Computed values

According to HSE06, Ba3SrMo2O9 (P-3m1) has a calculated VBM–CBM gap of 1.0 eV.
At the r²SCAN shifted to the HSE06 gap+SOC level, Rb2TlCl3 (Immm) shows a photon energy hν at the 1 per micron onset of direct absorption of 4.50 eV, a calculated E_onset − E_g of 0.08 eV, a photon energy hν at the 10 per micron onset of direct absorption of 4.52 eV, a direct optical absorption coefficient α at λ = 589 nm of 0.00 per μm and an ideal PCE at 0.5 μm absorber thickness (direct transitions only) of 0.0 %.